RuPd3Co2Si3 [Amm2] / DFT (r2SCAN) / mean density of states in a window of roughly ±0.2 eV centred on EF 0.423 states/eV per atom / spin polarisation of the electronic states near the Fermi level -22.43 % / G_VRH 69.89 GPa / E_VRH 186.3 GPa / largest on-site spin moment 1.507 μ_B / Poisson's ratio from the Hill-averaged bulk and shear moduli 0.333
Hf2O3 [No. 12] / vdW-DF3-opt1 / mean density of states in a window of roughly ±0.2 eV centred on EF 0.345 states/eV per atom